Ge5Te4S (Imm2), hole carriers by r2SCAN with spin–orbit coupling (remark: The undoped crystal's own electrons and holes change the coefficient by 10 μV/K or more up to 10¹⁹ per cm³ at 600 K and up to 10¹⁹ at 900 K, and the second set's often at heavier doping and lower temperature too. Those values hang on the gap, and on giving electrons and holes the same relaxation time. r2SCAN usually makes a gap too narrow. HSE06 gives these bands a gap of 0.47 eV) -> maximum power factor divided by relaxation time at 300 K with a Seebeck coefficient magnitude of at least 100 μV/K 7.1 ×10¹⁰ W/(m K² s)
Mg2HfO4 (Fd-3m), hole carriers by r2SCAN with spin–orbit coupling -> peak thermoelectric power factor per relaxation time at 300 K 34 ×10¹⁰ W/(m K² s), peak thermoelectric power factor per relaxation time at 600 K 40 ×10¹⁰ W/(m K² s), peak thermoelectric power factor per relaxation time at 900 K 38 ×10¹⁰ W/(m K² s)
La2Ti2O5Se2 (C2/m), hole carriers by r2SCAN with spin–orbit coupling (remark: The undoped crystal's own electrons and holes change the coefficient by 10 μV/K or more up to 10¹⁸ per cm³ at 900 K, and the second set's often at heavier doping and lower temperature too. Those values hang on the gap, and on giving electrons and holes the same relaxation time. r2SCAN usually makes a gap too narrow. HSE06 gives these bands a gap of 1.50 eV) -> peak thermoelectric power factor per relaxation time at 300 K 4.4 ×10¹⁰ W/(m K² s), peak thermoelectric power factor per relaxation time at 600 K 8.0 ×10¹⁰ W/(m K² s), peak thermoelectric power factor per relaxation time at 900 K 15 ×10¹⁰ W/(m K² s)
CdAlSbTe (R3m), hole carriers by HSE06 with spin–orbit coupling -> peak thermoelectric power factor per relaxation time at 300 K 4.9 ×10¹⁰ W/(m K² s), peak thermoelectric power factor per relaxation time at 600 K 16 ×10¹⁰ W/(m K² s), peak thermoelectric power factor per relaxation time at 900 K 29 ×10¹⁰ W/(m K² s)
LiNbO3-type zinc metastannate (R3c), hole carriers by r2SCAN with spin–orbit coupling -> peak thermoelectric power factor per relaxation time at 300 K 22 ×10¹⁰ W/(m K² s), peak thermoelectric power factor per relaxation time at 600 K 35 ×10¹⁰ W/(m K² s), peak thermoelectric power factor per relaxation time at 900 K 38 ×10¹⁰ W/(m K² s)
HZO (I41/a), n-type conduction by HSE06 with spin–orbit coupling -> peak thermoelectric power factor per relaxation time at 300 K 13 ×10¹⁰ W/(m K² s), peak thermoelectric power factor per relaxation time at 600 K 32 ×10¹⁰ W/(m K² s), peak thermoelectric power factor per relaxation time at 900 K 44 ×10¹⁰ W/(m K² s)
CuAu-ordered InGaP2 (P-4m2), hole carriers by r2SCAN with spin–orbit coupling -> maximum power factor divided by relaxation time at 300 K with a Seebeck coefficient magnitude of at least 100 μV/K 9.4 ×10¹⁰ W/(m K² s), maximum power factor divided by relaxation time at 600 K with a Seebeck coefficient magnitude of at least 100 μV/K 38 ×10¹⁰ W/(m K² s)
KNaTeO3·3H2O (P31c), n-type conduction by HSE06 with spin–orbit coupling -> peak thermoelectric power factor per relaxation time at 300 K 12 ×10¹⁰ W/(m K² s), peak thermoelectric power factor per relaxation time at 600 K 19 ×10¹⁰ W/(m K² s), peak thermoelectric power factor per relaxation time at 900 K 21 ×10¹⁰ W/(m K² s)
Sr2CaMgSe4 (P2/m), n-type conduction by r2SCAN with spin–orbit coupling -> maximum power factor divided by relaxation time at 300 K with a Seebeck coefficient magnitude of at least 100 μV/K 8.9 ×10¹⁰ W/(m K² s)
Ag2SnTe2Se (Cmc21), n-type conduction by r2SCAN with spin–orbit coupling (remark: The undoped crystal's own electrons and holes change the coefficient by 10 μV/K or more up to 10¹⁸ per cm³ at 300 K, up to 10¹⁹ at 600 K and up to 10¹⁹ at 900 K, and the second set's often at heavier doping and lower temperature too. Those values hang on the gap, and on giving electrons and holes the same relaxation time. r2SCAN usually makes a gap too narrow. HSE06 gives these bands a gap of 0.37 eV) -> peak thermoelectric power factor per relaxation time at 300 K 6.1 ×10¹⁰ W/(m K² s), peak thermoelectric power factor per relaxation time at 600 K 12 ×10¹⁰ W/(m K² s), peak thermoelectric power factor per relaxation time at 900 K 15 ×10¹⁰ W/(m K² s)
suredaite (PbSnS3), n-type conduction by HSE06 with spin–orbit coupling -> peak thermoelectric power factor per relaxation time at 300 K 19 ×10¹⁰ W/(m K² s), peak thermoelectric power factor per relaxation time at 600 K 42 ×10¹⁰ W/(m K² s), peak thermoelectric power factor per relaxation time at 900 K 57 ×10¹⁰ W/(m K² s)
barium titanate (P21/m), hole carriers by HSE06 with spin–orbit coupling -> peak thermoelectric power factor per relaxation time at 300 K 12 ×10¹⁰ W/(m K² s), peak thermoelectric power factor per relaxation time at 600 K 25 ×10¹⁰ W/(m K² s), peak thermoelectric power factor per relaxation time at 900 K 32 ×10¹⁰ W/(m K² s)
Ba3P4 (Fdd2), n-type conduction by HSE06 with spin–orbit coupling -> peak thermoelectric power factor per relaxation time at 300 K 8.1 ×10¹⁰ W/(m K² s), peak thermoelectric power factor per relaxation time at 600 K 23 ×10¹⁰ W/(m K² s), peak thermoelectric power factor per relaxation time at 900 K 37 ×10¹⁰ W/(m K² s)
BaHgSn (P63/mmc), n-type conduction by HSE06 with spin–orbit coupling -> peak thermoelectric power factor per relaxation time at 300 K 12 ×10¹⁰ W/(m K² s), peak thermoelectric power factor per relaxation time at 600 K 38 ×10¹⁰ W/(m K² s), peak thermoelectric power factor per relaxation time at 900 K 64 ×10¹⁰ W/(m K² s)
selenium monosulfide (C2), n-type conduction by HSE06 with spin–orbit coupling -> peak thermoelectric power factor per relaxation time at 300 K 18 ×10¹⁰ W/(m K² s), peak thermoelectric power factor per relaxation time at 600 K 45 ×10¹⁰ W/(m K² s), peak thermoelectric power factor per relaxation time at 900 K 78 ×10¹⁰ W/(m K² s)
BaIrIn4 (Pmma), hole carriers by r2SCAN with spin–orbit coupling (remark: The undoped crystal's own electrons and holes change the coefficient by 10 μV/K or more up to 10²⁰ per cm³ at 300 K, up to 10²¹ at 600 K and up to 10²¹ at 900 K, and the second set's often at heavier doping and lower temperature too. Those values hang on the overlap, and on giving electrons and holes the same relaxation time. HSE06 gives these bands no gap) -> peak thermoelectric power factor per relaxation time at 300 K 1.1 ×10¹⁰ W/(m K² s), peak thermoelectric power factor per relaxation time at 600 K 3.4 ×10¹⁰ W/(m K² s), peak thermoelectric power factor per relaxation time at 900 K 4.9 ×10¹⁰ W/(m K² s)